[r²SCAN] barium zirconium tin oxide (Ba2ZrSnO6) (Fm-3m): mean atomic volume = 14.5 Å3/atom
[optB88-vdW] BAs (P63/mmc), 2D form, 1L: electron affinity = 4.14 eV
[r²SCAN] KSbO3 (R-3), (11-20) surface, 8.2 Å film: electron affinity = 3.85 eV
[GGA-PBE] WMoS2Se2 (P3m1), neutral selenium on the tungsten site (next to 6 S), 36-atom supercell: calculated energy separation between the highest filled and lowest empty states = 0.000 eV
[r²SCAN] VMoN2 (P-6m2), (11-20) surface, 6.9 Å film: E_vac − EF = 3.78 eV
[GGA-PBEsol] L10 CoPt (P4/mmm), (110) surface, 5.6 Å film: magnetic moment per atom = 1.21 μB/atom
[HSE06@PBE] lead tin iodide (PbSnI6) (R3), 2D form, 1L: calculated direct gap Eg,dir = 1.638 eV
[PBE+D3(BJ)] α′-Ag3In (Pm-3m), neutral In vacancy, 32-atom cell, Ag-rich (remark: doubtful: it includes the strain energy of another functional's geometry): energy of formation = 1.13 eV